## cubic NbRuSb (F-43m)
HSE06+D3 results
enthalpy of formation: -0.66 eV/atom

## trigonal Rb2PbF6 (rubidium hexafluoroplumbate) (P-3m1)
r2SCAN, of the electrons alone, at long wavelengths results
RI: 1.500
linear birefringence: 0.025